Calculated properties

Compound; Space group; Functional; Formation energy [eV/atom]
Hf₂WMoN₄; P4mm; PET-OMat-S (machine-learned potential); -1.0
LaY₄P₅; R3̄m; PBE; -1.6